DFT results

orthorhombic Ag3Au5In6Sn2 (space group Pmm2), neutral In vacancy defect (v_In) (site 2 of 4), 32-atom cell, from the pure elements / r²SCAN / defect formation enthalpy ΔHf 0.92 eV
cubic Cu7P (space group Fm-3m), neutral P vacancy defect (v_P), 32-atom cell / PBEsol / average DOS within approximately ±0.4 eV of the Fermi level 0.319 states/eV per atom
triclinic BaCdO8SSe (space group P1) / PBEsol / formation energy referenced to the R-3 phases of BaCdS2O8 and BaCdSe2O8 3.019 meV per atom
Sn3Ge4Si5 (space group P1) / r²SCAN / average DOS within approximately ±0.4 eV of the Fermi level 0.080 states/eV per atom
tetragonal Ge2MnVZr2 (space group P-4m2), Fe on the Mn site (Fe_Mn), 1 in 4 / PBEsol (remark: doubtful) / average DOS within approximately ±0.4 eV of the Fermi level 0.692 states/eV per atom / spin polarization near EF 6.63 % / cell spin magnetic moment 4.545 Bohr magnetons / largest on-site spin moment 1.940 Bohr magnetons
orthorhombic Ag2BaGeS4 (space group I222), (001) surface plane, 11.9 Å film / HSE12 / ionization potential 5.88 eV
cubic IrMoTiZr (space group F-43m), neutral Mo on the Ir site (Mo_Ir), 32-atom cell, from the pure elements / r²SCAN / defect formation enthalpy ΔHf 2.51 eV
LaLuCr2CSi2 (space group Cmcm) / r²SCAN / atomic volume 16.9 Å³/atom
tetragonal Al2AuLaPt (space group P4/nmm) / PET-OMAD-S (machine-learned potential) / G_VRH 18.52 GPa / E_VRH 52.45 GPa / second-order elastic constant C11 122.7 GPa / second-order elastic constant C12 81.96 GPa / second-order elastic constant C13 100.8 GPa / second-order elastic constant C33 131.2 GPa
orthorhombic Ba5Pd2Sn (space group Fmmm), K on the Ba site (K_Ba) (site 3 of 3), 1 in 20 / HSE06 (remark: doubtful: the moment doesn't fit the electron count, so bands are partly filled on this k-mesh) / calculated E_LUMO − E_HOMO 0.000 eV / cell spin magnetic moment 1.327 Bohr magnetons / largest on-site spin moment 0.019 Bohr magnetons
cubic Ba6S8Zr (space group Fm-3m), neutral S vacancy defect (v_S) (5-fold site), 30-atom cell / r²SCAN / maximum change in position of a host atom 0.298 Å
tetragonal Ni4P2Y (space group P4_2/mnm), (001) surface plane, 8.9 Å film / PBEsol / electron work function 4.23 eV